| Crystal | Space group | Theory | Result |
|---|---|---|---|
| tetragonal Zr$_3$P | P4$_2$/n, #86 | DFT (PBEsol) | density 6.65 g/cm³; energy above competing phases -65 meV/atom; states at Fermi level 0.80 per eV per atom |
| monoclinic K$_2$Ag$_4$S$_3$ | C2/m, #12 | r2SCAN+rVV10 | density 5.01 g/cm³; energy above competing phases -16 meV/atom; cohesive energy 3.24 eV/atom |
| Fe4Co5 | I4/mmm | DFT (r2SCAN) | density 8.41 g/cm³; energy above competing phases 51 meV/atom; cohesive energy 4.84 eV/atom; states at Fermi level 0.60 per eV per atom |
| orthorhombic Sr$_3$CuGe$_2$ | Pnma, #62 | r2SCAN+rVV10 | density 4.57 g/cm³; energy above competing phases 56 meV/atom; cohesive energy 3.54 eV/atom; states at Fermi level 0.57 per eV per atom |
| orthorhombic KNa$_2$FeO$_3$ | Pnma, #62 | r2SCAN+U | density 3.05 g/cm³; energy above competing phases -10 meV/atom |
| orthorhombic W$_2$Si | Fddd, #70 | DFT (PBEsol) | density 15.32 g/cm³; energy above competing phases 23 meV/atom; states at Fermi level 0.42 per eV per atom |
| LaTi2Ir3 | P6/mmm | DFT (r2SCAN) | density 12.23 g/cm³; cohesive energy 6.63 eV/atom; states at Fermi level 0.438 per eV per atom |
| cubic Hg$_4$SeS$_3$ | P$\bar{4}$3m, #215 | r2SCAN+rVV10 | density 7.68 g/cm³; energy above competing phases 42 meV/atom; cohesive energy 2.05 eV/atom |